DFT results

Crystal	Symmetry	System	Method	Calculated energy band gap [eV]
MgGa2	No. 194	(0001)-oriented surface, film thickness 10.2 Å	HISS	0.0